DFT results

Within r2SCAN+rVV10, silane (C2/c) (under 8 GPa) (remark: without LO-TO splitting) is found to have a maximum zone-center phonon frequency (no LO-TO splitting) of 2329 cm-1. Within AM05, CrB-type YGe (-3.6% axial strain in the [100] direction) (remark: without LO-TO splitting) is found to have a maximum zone-center phonon frequency (no LO-TO splitting) of 217 cm-1.